Computed values

## MoNiCu (P-6m2, hexagonal), Mo_Cu⁰, 36-atom supercell, elemental reference states
DFT-LDA results
remark: doubtful: it includes the strain energy of another functional's geometry
formation energy: 1.18 eV

## delafossite AgInO2 (R-3m), Hg substituting for In, 1 in 7
r2SCAN+D4 results
remark: doubtful
net spin moment of the cell: 1 μB

## Sr₂Zn₆Ga₃, (10-10)-oriented film, roughly 13 angstroms thick, using the ordered phase's crystallographic axes, outermost gallium atoms replaced by indium
HSE06 hybrid DFT results
density of states within about 0.2 eV of the Fermi level: 0.310 states/eV per atom

## α-PbO2-type SnO2 (Pbcn), Mn substituting for Sn, 25% Mn
DFT (PBEsol) results
net spin moment of the cell: 3 μB
largest spin moment on one atom: 2.493 μB

## TaRh₂ (P6₃/mmc, hexagonal), V_Ta⁰, 36-site supercell
r2SCAN+SOC results
density of states within about 0.4 eV of the Fermi level: 0.553 states/eV per atom

## Na₃Li₃Zn₂NiO₆ (P31m, trigonal)
DFT-LDA results
magnetic moment: 0.13 μB/atom

## SrPbSe₂ (R-3m, rhombohedral), (11-20) surface, slab thickness = 6.5 Å
HSE06 hybrid DFT results
surface energy: 0.67 J/m2

## D022 niobium trialuminide, Au_Nb, site fraction 1/9
r2SCAN meta-GGA results
lattice constant a: 3.867 Å
lattice constant c: 8.477 Å
mean distance from the doped site to its 12 nearest neighbours: 2.842 Å
change in volume per atom: 0.533 %